Calculated properties

Calculations on MgZn5 (No. 189) with DFT (r2SCAN) (remark: doubtful) yield an electronic density of states near the Fermi level (within about 0.2 eV) of 0.280 states/eV per atom.
Calculations on WAu2Ag (No. 123) with DFT (r2SCAN) yield an electronic density of states near the Fermi level (within about 0.2 eV) of 0.533 states/eV per atom, a ⟨vF⟩ of 5.303 10⁵ m/s, a direction-averaged Drude plasma frequency of 5.791 eV, an intraband plasma frequency ωp (E ∥ ab) of 6.484 eV, a ħω_p,c of 4.065 eV and a directionally averaged resistivity–mean free path product of 10.41 10⁻¹⁶ Ω m².